First-principles data

* alpha-MoB2 (P6/mmm): r²SCAN+D3(BJ)+SOC density of states within about 0.4 eV of the Fermi level 0.463 states/eV per atom
* SrNiTeO6(11-20) surface (P312, trigonal), t_film = 5.0 Å: r²SCAN+rVV10 net magnetic moment 0.2 μB per atom
* IrCo6Ni5 (Immm), (001) surface, 5.2 Å film: LDA (remark: doubtful: it includes the strain energy of another functional's geometry) surface energy 3.5 J/m²
* Hf6NbC7 (R-3m), neutral C vacancy (site 1 of 4), 42-atom cell: r²SCAN density of states within about 0.4 eV of the Fermi level 0.173 states/eV per atom
* FeN4(110) surface (P-1, triclinic), t_film = 3.6 Å: PBEsol+DMFT largest lasting moment of a d shell in the paramagnet 2.057 μB, largest instantaneous moment of a d shell 2.441 μB
* Na2Sc2Ti3SnO12 (R3, rhombohedral): MACE-MPA-0 (machine-learned potential) bulk modulus 125 GPa
* Al6P3AsSb2 (Pm, monoclinic), neutral O at an interstitial site (O_i), 24-atom simulation cell: ωB97X calculated widest gap near the Fermi level 5.934 eV, calculated gap between filled and empty levels 5.934 eV
* SrAuBi2, thin (100)-oriented layer, ca. 7 Å thick, in the ordered crystal's own setting: HSE06 (remark: doubtful) density of states within about 0.2 eV of the Fermi level 0.554 states/eV per atom
* GdCo2B2(100) surface (I4/mmm, tetragonal), t_film = 8.8 Å: r²SCAN (remark: doubtful) density of states within about 0.2 eV of the Fermi level 0.455 states/eV per atom, spin polarisation near the Fermi level -4.29 %, largest spin moment on one atom 7.202 μB
* TiAgIn, thin (11-20)-oriented layer, roughly 9 Å in thickness, outermost Ag sites occupied by Mg: PBEsol calculated band gap 0.0 eV
* PtCuAl(110) surface (F-43m, cubic), t_film = 8.2 Å: HSE06 density of states within about 0.2 eV of the Fermi level 0.267 states/eV per atom
* V3Ag2SbS6 (P31m, trigonal), P replacing S (P_S) (3-fold site), 1/18 substitution: PBEsol+DMFT largest lasting moment of a d shell in the paramagnet 0.306 μB, largest instantaneous moment of a d shell 1.827 μB
* La2PdCu3 (Fmmm, orthorhombic), neutral Pd vacancy (VPd), 36-atom simulation cell, with respect to the elemental phases: HSE06 (remark: doubtful: it includes the strain energy of another functional's geometry) formation energy 2.1 eV
* B-Nb2O5, Zn replacing Nb (ZnNb), 1/8 substitution: r²SCAN50 (remark: doubtful) calculated widest gap near the Fermi level 5.224 eV [experiment: undoped Nb2O5 (amorphous): band gap = 3.4 eV]
* Nb5Mo4Al (P4/mmm, tetragonal), neutral H at an interstitial site (H_i), 40-atom simulation cell: r²SCAN largest shift of a host atom 0.069 Å
* CsVSSe2 (P-1): HSE06 calculated band gap 1.0 eV
* Ti3WNi2 (P4/mmm), (110) surface, 8.7 Å film: r²SCAN+rVV10 density of states within about 0.2 eV of the Fermi level 1.237 states/eV per atom
* VNi2Ge(010) surface (P21/m, monoclinic), t_film = 7.6 Å: PBEsol density of states within about 0.2 eV of the Fermi level 0.804 states/eV per atom
* Sr2Ni3, thin (100)-oriented layer, roughly 8 Å in thickness, outermost Sr sites occupied by Ca: HISS calculated band gap 0.0 eV
* La4ZnAl2(10-11) surface (R-3m, rhombohedral), t_film = 13.4 Å: PBEsol work function 3.1 eV
* Ba2CuGa7 (C222, orthorhombic), Zn replacing Ga (ZnGa) (site 1 of 5), 1/21 substitution: PBEsol density of states within about 0.4 eV of the Fermi level 0.377 states/eV per atom
* Mg2PN3 (Cmc21), Ir substituting for Mg, 1 in 12: LDA (remark: doubtful: it includes the strain energy of another functional's geometry) substitution energy 5.7 eV
* Pb4Sn4S4Te3Se (Cm): HSE06 (remark: doubtful: the cells may differ in a second way, such as a distortion that only some of them made, so their differences needn't come from the stated change) calculated band gap 0.7 eV
* Ba2FeBiO6 (Fm-3m, cubic): PBEsol (remark: not the ground state) formation energy -2.0 eV per atom
* La3Pt3P2, thin (001)-oriented layer, thickness ≈ 8 Å, indices referred to the ordered cell, Ag substituted for the outermost Pt: HSE06 density of states within about 0.2 eV of the Fermi level 0.520 states/eV per atom
* Mo3IrPtAl3 (R3, rhombohedral), neutral Ir on the Pt site (IrPt), 32-atom simulation cell, with respect to the elemental phases: r²SCAN formation energy 0.0 eV
* ordered Cd0.125Zn0.875Se0.125Te0.875 (Pm, monoclinic), neutral Te vacancy (VTe) (site 1 of 7), 32-atom simulation cell: RS-DDH calculated widest gap near the Fermi level 1.232 eV, calculated gap between filled and empty levels 1.232 eV
* CaMgIn(100) surface (Pnma, orthorhombic), t_film = 7.7 Å: HSE06 (remark: doubtful: it includes the strain energy of another functional's geometry) surface energy 0.8 J/m²
* ZnAl5S8 (F-43m), Cl substituting for S (next to 3 Al and 1 Zn), 1 in 32: r²SCAN substitution energy 0.8 eV
* Zr6AuAg (I4/mmm, tetragonal): PBEsol density of states within about 0.2 eV of the Fermi level 0.733 states/eV per atom, shear modulus (Hill average) 44.98 GPa, Young's modulus (Hill average) 119.4 GPa, elastic constant C11 151.5 GPa, elastic constant C12 88.26 GPa, elastic constant C13 103.7 GPa
* SrTiSi2O7 (Cmcm, orthorhombic), In replacing Ti (InTi), 1/4 substitution: HSE06 lattice constant a 5.379 Å, lattice constant b 14.66 Å, lattice constant c 7.103 Å, mean distance from the doped site to its nearest neighbour 2.071 Å, change in volume per atom 1.430 %
* Sc4TiN5(110) surface (I4/mmm, tetragonal), t_film = 8.8 Å: PET-OMAD-S (machine-learned potential) surface energy 1.3 J/m²